Computed values

Q: What does DFT-r2SCAN give for substitutional Ga on the Si site near the interface of Si3N4 on the polar faces of Al0.25Ga0.75N (4.0 Å inside a-Si3N4, from interface 1, the metal face (0001) of Al0.25Ga0.75N against Si3N4, at a 4-fold N-coordinated site) (remark: one site in one model; shallow levels aren't counted; its rebonding leaves an atom further out short of a bond)?
A: The lowest-energy charge state with the Fermi level at the Al0.25Ga0.75N valence band edge is 1 e and the stable charge state for the Fermi level at the Al0.25Ga0.75N conduction band minimum is -1 e.

Q: What does DFT-r2SCAN give for a Ga vacancy near the interface of SiO2 on the polar faces of Al0.25Ga0.75N (0.8 Å into the Al0.25Ga0.75N from interface 1, the metal face, (0001), of Al0.25Ga0.75N against SiO2, at a site bonded to 3 N + 1 O) (remark: one site in one model; shallow levels aren't counted; the defect moves or rebonds away from this site; includes a wider rearrangement of the stack)?
A: The lowest-energy charge state with the Fermi level at the Al0.25Ga0.75N valence band edge is 3 e and the stable charge state for the Fermi level at the Al0.25Ga0.75N conduction band minimum is -3 e.